| Compound | Case | Method | Remark | Gibbs energy rise at 25 °C (between the two points that set ωB97M-V's barrier) [kJ/mol] |
|---|---|---|---|---|
| cluster-model (Si10, H-capped, (111)-like) corner SiF-Si bond under oxidation by H₂O₂ with HCl in aqueous solution | 3 extra waters included explicitly, relative to the preassociated etchant at 1 M, multistep oxidation path | B3LYP-D4/C-PCM | this method missed its lab check | 96.0 |
| aqueous cleavage of the Hf-N bond of Hf(NH2)3-NHHf(NH2)3 (a cluster model of a nitrogen-rich nitride of Hf) by F⁻ | 3 additional explicit water molecules, 1 M etchant, pathway in which the metal first binds the incoming group | B3LYP-D4/C-PCM | this method missed its lab check; another path, with a much lower barrier, may be taken instead; the metal has fewer neighbors than in many solids, so may react far more easily than its film; the metal may hold too few waters; ωB97M-V's barriers on metals are below measured ones; forms with a further bridge, which can be much lower, were left out | 43.9 |
| oxidation of the Ge-H bond of Ge(GeH₃)₃-H (Ge cluster model) by H₂O₂(aq) with HF(aq) | one-step oxidation by 1 molar preassociated etchant with 3 added explicit waters | B3LYP-D4/C-PCM | this method missed its lab check; B3LYP-D4 and ωB97M-V disagree, so the saddle may be misplaced; ωB97M-V's barriers for Ge and SiGe are far above those from measured etch rates | 101.3 |
| oxidation of the Si–Ge bond in Si(GeH₃)₃-GeH₃ (a cluster model of SiGe) by aqueous H₂O₂ in the presence of NH₃ | 3 extra waters included explicitly, relative to the preassociated etchant at 1 M, multistep oxidation path | B3LYP-D4/C-PCM | this method missed its lab check; ωB97M-V's barriers for Ge and SiGe are far above those from measured etch rates | 94.1 |
| aqueous cleavage of the Si-H bond of Si(OSiH3)2(SiH3)-H (a cluster model of silicon's native oxide) by acid hydrolysis with H3O⁺ | with 3 extra water molecules treated explicitly, 1 mol L⁻¹ etchant, direct pathway involving no adduct | B3LYP-D4/C-PCM | this method missed its lab check; probably too high, as the hydronium must stay beside the bond | 129.7 |
| the aqueous cleavage of the Si-N bond of Si(NH2)2(OH)-NHSiH3 (a cluster model of silicon nitride) by acid hydrolysis with H3O⁺ | 4 further explicit waters, etchant at 1 mol/L, associative path | B3LYP-D4/C-PCM | this method missed its lab check; probably overstates the barrier, as another protonated group would leave first; ωB97M-V's Si-N barriers are far below those from measured etch rates | 70.2 |
| Si–N bond scission by aqueous HF/CH3COOH in the SiN_x model cluster SiF₃-N(SiH₃)₂ | 3 more waters included explicitly, 1 mol dm⁻³ etchant with its components already associated, proceeds associatively | B3LYP-D4/C-PCM | this method missed its lab check; another of the molecules may react from a side branch more easily; ωB97M-V's Si-N barriers are far below those from measured etch rates | 29.7 |
| aqueous oxidation of the Si-H bond of SiH2(CH3)-H (a cluster model of hydrogen-rich SiC or SiCO) by HO2⁻ | microsolvated by 3 additional H2O, c(etchant) = 1 mol/L, oxidation in multiple steps | B3LYP-D4/C-PCM | this method missed its lab check | 87.4 |
| Si–Cl bond scission by OH⁻(aq) in the Si(SiH₃)₃–Cl cluster representing a halogen-etched Si surface | 1 M etchant, 4 more waters treated explicitly, associative channel | B3LYP-D4/C-PCM | this method missed its lab check; rough, as its top isn't a saddle | 36.1 |
| Si-H scission in the SiGe cluster model Si(GeH₃)₃-H by H2O, assisted by H₃PO₄, in water | with 3 extra water molecules treated explicitly, 1 mol L⁻¹ etchant, direct pathway involving no adduct | B3LYP-D4/C-PCM | this method missed its lab check | 147.8 |
| wet-etch step in which aqueous F⁻ with NH₄⁺ cleaves the Si-Si bond of SiHF₂-SiH₃ (cluster model of Si) | 3 more waters included explicitly, 1 mol dm⁻³ etchant with its components already associated, proceeds associatively | B3LYP-D4/C-PCM | this method missed its lab check | 93.6 |
| rupture of the Si–N bond of Si(NHSiH₃)(NH₂)₂-NH₂ (a molecular model of silicon nitride) by the OH⁻ anion together with the N(CH₃)₄⁺ cation in water | 3 more waters included explicitly, 1 mol dm⁻³ etchant with its components already associated, proceeds associatively | B3LYP-D4/C-PCM | this method missed its lab check; ωB97M-V's Si-N barriers are far below those from measured etch rates | 75.0 |
| Si–O bond cleavage in SiH(CH₃)₂-OSiH₃ (silylated oxide or low-k film cluster model) by HF₂⁻ in aqueous solution | 1 M etchant, 3 more waters treated explicitly, associative channel | B3LYP-D4/C-PCM | this method missed its lab check | 82.6 |
| the aqueous cleavage of the Zr-O bond of Zr(OH)3-OZr(OH)3 (a cluster model of ZrO2) by acid hydrolysis with H3O⁺ | 6 further explicit waters, etchant at 1 mol/L, hydrolysis | B3LYP-D4/C-PCM | this method missed its lab check; the metal has fewer neighbors than in many solids, so may react far more easily than its film; the metal may hold too few waters; ωB97M-V's barriers on metals are below measured ones; forms with a further bridge, which can be much lower, were left out | 72.0 |
| H₂PO₄⁻-mediated Si–N bond breaking in the Si(NH₂)₂F-N(SiH₃)₂ cluster model of silicon nitride in water | 1 M etchant, 3 more waters treated explicitly, associative channel | B3LYP-D4/C-PCM | this method missed its lab check; probably overstates the barrier, as another protonated group would leave first; ωB97M-V's Si-N barriers are far below those from measured etch rates | 42.2 |
| aqueous-phase scission of the silicon–germanium bond in Si(GeH₃)(OH)F-GeH₃ (a molecular model for SiGe) by the F⁻ ion | 1 M etchant, 3 more waters treated explicitly, associative channel | B3LYP-D4/C-PCM | this method missed its lab check; ωB97M-V's barriers for Ge and SiGe are far above those from measured etch rates | 49.9 |